[r2SCAN meta-GGA] RbZnGaBr6 in P312: calculated density = 3.868 g cm⁻³, mean nearest-neighbour distance = 2.657 Å, cell length a = 6.671 Å, cell parameter along the c axis = 7.796 Å, average Ga-site bond length (6 nearest neighbors) = 2.551 Å
[HSE06+D3] rhombohedral Nb₂W₂O₁₁ in R3̄m: calculated density = 5.169 g cm⁻³, mean nearest-neighbour distance = 1.808 Å, cell length a = 5.633 Å, cell parameter along the c axis = 25.59 Å, average Nb-site bond length (6 nearest neighbors) = 1.964 Å
[r2SCAN meta-GGA] hexagonal ZrNbAs₂ in P6̄m2: calculated density = 7.184 g cm⁻³, mean nearest-neighbour distance = 2.642 Å, cell length a = 3.790 Å, cell parameter along the c axis = 12.41 Å, average Nb-site bond length (6 nearest neighbors) = 2.651 Å
[r2SCAN meta-GGA] tetragonal NbRhPtAg in I4̄m2: calculated density = 13.26 g cm⁻³, mean nearest-neighbour distance = 2.779 Å, cell length a = 4.051 Å, cell parameter along the c axis = 7.613 Å, average Ag-site bond length (12 nearest neighbors) = 2.808 Å
[r2SCAN meta-GGA] orthorhombic HfZr₃CN₂ in Imm2: calculated density = 8.311 g cm⁻³, mean nearest-neighbour distance = 2.252 Å, cell length a = 4.583 Å, b-axis length = 4.594 Å, cell parameter along the c axis = 9.341 Å, first-shell ⟨d⟩ at the Zr site = 2.303 Å
[r2SCAN meta-GGA] Ca6ZrS8 in Fm-3m: calculated density = 2.701 g cm⁻³, mean nearest-neighbour distance = 2.722 Å, cell length a = 11.31 Å, average Zr-site bond length (6 nearest neighbors) = 2.601 Å
[r2SCAN meta-GGA] rhombohedral GaAlAsN in R3m: calculated density = 4.721 g cm⁻³, mean nearest-neighbour distance = 2.095 Å, cell length a = 3.565 Å, cell parameter along the c axis = 35.60 Å, average N-site bond length (4 nearest neighbors) = 2.071 Å
[r2SCAN meta-GGA] cubic beryllium telluride (BeTe) in F4̄3m, ε_[001] = +0.5%, uniaxial: calculated density = 4.986 g cm⁻³, mean nearest-neighbour distance = 2.454 Å, shortest Te nearest-neighbour distance = 2.454 Å, largest Te–ligand distance in the first coordination shell = 2.454 Å, average transverse strain = -0.137 %; vs measured: unstrained BeTe (F-43m): density = 5.09 g/cm³
[r2SCAN meta-GGA] orthorhombic LaAuSi in Pmmm: calculated density = 8.637 g cm⁻³, mean nearest-neighbour distance = 2.721 Å, cell length a = 4.239 Å, b-axis length = 4.356 Å, cell parameter along the c axis = 7.579 Å, average Au-site bond length (3 nearest neighbors) = 2.582 Å
[r2SCAN meta-GGA] ScPt2Si2 in I4/mmm: calculated density = 10.12 g cm⁻³, mean nearest-neighbour distance = 2.483 Å, cell length a = 4.013 Å, cell parameter along the c axis = 10.01 Å, average Pt-site bond length (4 nearest neighbors) = 2.435 Å
[DFT (PBEsol)] hexagonal Sr₂FeAuP₂ in P6̄m2 (remark: not the ground state): calculated density = 6.322 g cm⁻³, mean nearest-neighbour distance = 2.650 Å, cell length a = 4.115 Å, cell parameter along the c axis = 8.778 Å, average Fe-site bond length (3 nearest neighbors) = 2.376 Å
[r2SCAN meta-GGA] orthorhombic ZrNb₃C₄ in Cmmm: calculated density = 7.448 g cm⁻³, mean nearest-neighbour distance = 2.251 Å, cell length a = 6.416 Å, b-axis length = 9.068 Å, cell parameter along the c axis = 3.203 Å, average Nb-site bond length (6 nearest neighbors) = 2.256 Å
[DFT (PBEsol)] tetragonal Cu₃Al in I4/mmm: calculated density = 7.557 g cm⁻³, mean nearest-neighbour distance = 2.552 Å, cell length a = 3.609 Å, cell parameter along the c axis = 7.341 Å, average Cu-site bond length (12 nearest neighbors) = 2.567 Å
[DFT (PBEsol)] hexagonal Ta₂W₃CN₄ in P6̄m2: calculated density = 15.66 g cm⁻³, mean nearest-neighbour distance = 2.178 Å, cell length a = 2.901 Å, cell parameter along the c axis = 14.28 Å, average W-site bond length (6 nearest neighbors) = 2.177 Å
[r2SCAN meta-GGA] cubic TiVMoCu in F4̄3m: calculated density = 7.581 g cm⁻³, mean nearest-neighbour distance = 2.639 Å, cell length a = 6.094 Å, average Cu-site bond length (8 nearest neighbors) = 2.639 Å
[r2SCAN meta-GGA] monoclinic AgZnGaSe₃ in Cm: calculated density = 5.493 g cm⁻³, mean nearest-neighbour distance = 2.446 Å, cell length a = 13.56 Å, b-axis length = 4.008 Å, cell parameter along the c axis = 5.928 Å, interaxial angle β in the conventional cell = 115.8 deg